Q: What does r²SCAN give for TaSiC2 [#186]?
A: The mean atomic volume is 12.3 Å3/atom.

Q: What does AFQMC give for ZnHOF [#160] (initial symmetry: Cm (No. 8))?
A: The cohesive energy (E_coh) is 3.683 eV/atom.

Task: estimate the HSE12s result for B2S3 [#36] ([100] axis strained uniaxially by +1%).
Answer: calculated band gap 3.18 eV
Measurements on unstrained B2S3 (phase not stated) find a band gap of 3.7 eV.

Q: What does vdW-DF-cx give for Ag5Cu [#47]?
A: The mean atomic volume is 16.1 Å3/atom.